Simulation summary

We ran PBEsol on the band of the Si-O stretch of OH bonded to Si (mixed with the motion of the slab's own bonds; the higher in wavenumber of 2 such; 2 modes per cell) at the reacting site after the step O-SiMe3* + SiCl4 → O-SiCl3* + SiMe3Cl (earlier: SiMe3(NMe2) binds at O-H and loses NMe2 as HNMe2) on OH-terminated α-cristobalite SiO₂(101) with 4.9 single Si-OH groups per nm² (1.6 nm² supercell) (remark: not checked against measurements; the product may have lower forms; rough, from few k-points) and found that its integrated IR absorption intensity per cell, summed over both in-plane polarisations is 240 km/mol.